Within PBEsol, Reuss's bound at 300 K, H2Mo (P6_3mc) is found to have a BR (300 K, PBEsol) of 198 GPa.
Within PBEsol, Reuss's bound at 300 K, AgAlZn (Pnma) is found to have a BR (300 K, PBEsol) of 88.6 GPa.